Calculated properties

Compound, Space group, System, Theory, E_surf [J m-2]
(11-20)-oriented MgCd3S2Te2 surface, R3m, 6.5 Å film, DFT (PBEsol), 0.33